Simulation summary

Sn4OSe3 (Pmn21)
functional: r²SCAN+rVV10
average volume of tin atoms by Bader partitioning: 25.5 Å^3
average volume of oxygen atoms by Bader partitioning: 15.1 Å^3
average volume of selenium atoms by Bader partitioning: 33.6 Å^3